First-principles data

r²SCAN run on Mg3RhAg2In3 in P-62m finished: avg. Bader charge (Mg) = 1.55 e, avg. Bader charge (Rh) = -1.33 e, avg. Bader charge (Ag) = -1.31 e, avg. Bader charge (In) = -0.23 e
r²SCAN run on Ir3ZnB2 in Pmma finished: avg. Bader charge (Ir) = -0.36 e, avg. Bader charge (Zn) = 0.57 e, avg. Bader charge (B) = 0.25 e
r²SCAN run on Sr3PdCu in P21/m finished: interband ε2 at 0.5 eV = 35, interband ε2 at 0.75 eV = 23, interband ε2 at 1 eV = 20, interband ε2 at 1.25 eV = 15, interband ε2 at 1.5 eV = 13, interband ε2 at 2 eV = 9.5
r²SCAN run on La4Ni3Pb4 in R3 finished: principal component of the electric field gradient at the nickel site = 5.66 ×10²¹ V/m², electric field gradient asymmetry η at the nickel nucleus = 0.25, magnitude of e²qQ/h at the Ni site = 22.2 MHz, highest ν_NQR(Ni) = 11.2 MHz
r²SCAN run on SrY2Pt9 in R-3m finished: interband ε2 at 0.5 eV = 76, interband ε2 at 0.75 eV = 52, interband ε2 at 1 eV = 36, interband ε2 at 1.25 eV = 41, interband ε2 at 1.5 eV = 33, interband ε2 at 2 eV = 24
r2SCAN+U run on Mn4OF6 in P63mc finished: number of electrons in occupied 3d states per Mn atom = 5.1, band center ε_3d − E_VBM of occupied Mn states = -2.33 eV, number of electrons in occupied 2p states per O atom = 5.3, band center ε_2p − E_VBM of occupied O states = -2.79 eV, number of electrons in occupied 2p states per F atom = 5.7, band center ε_2p − E_VBM of occupied F states = -4.92 eV
r²SCAN run on MgAg2Zn3 in C2/m finished: Ag 4d partial density of states at the Fermi level per eV per Ag atom = 0.027, Zn 3d partial density of states at the Fermi level per eV per Zn atom = 0.004
HSE run on Na3Tl3CdCl8 in R-3m finished: calculated E_gap = 3.83 eV
r2SCAN+rVV10 run on Sr2GaBr in P21/m finished: solar absorptance at zero transmittance = 59 %, light transmittance τv of a 10 nm layer = 42 %, width of the photon-energy range with hyperbolic dispersion = 0.00 eV, average interband ε₂ between 800 and 2500 nm = 14
HSE run on C2H3AgN6O2 in P21/c finished: calculated E_gap = 3.79 eV
r²SCAN run on MnIrGa in P-62m finished: electronic density of states at the Fermi level N(EF) = 0.40 per eV per atom
r2SCAN+rVV10 shifted to the HSE06 gap run on Ba2ZrTe2S2 in I4/mmm finished: static refractive index n(0) = 2.88, high-frequency dielectric constant = 8.29, real part of the complex refractive index at 589 nm = 3.48, long-wavelength birefringence = 0.160, optical birefringence at 589 nm = 0.263, threshold energy for direct absorption of 1 per micrometer = 1.38 eV
r²SCAN run on Ca2Mg3Zn in R-3m finished: R at λ = 450 nm = 61 %, R at λ = 550 nm = 82 %, R at λ = 633 nm = 85 %, R at λ = 650 nm = 85 %
r2SCAN+U+rVV10 run on CsTlFe2Cl6 in C2/c finished: average volume per atom = 30.0 Å3/atom
r2SCAN+U+rVV10 run on Cs3Cu2MnCl9 in P-3m1 finished: E_f = -1.58 eV atom⁻¹
r²SCAN run on GdY3(PO4)4 in Cm finished: b-axis hole effective mass = 2.4 m_0, effective hole mass mh parallel to [10−1] = 2.6 m_0, effective hole mass mh parallel to [101] = 8.6 m_0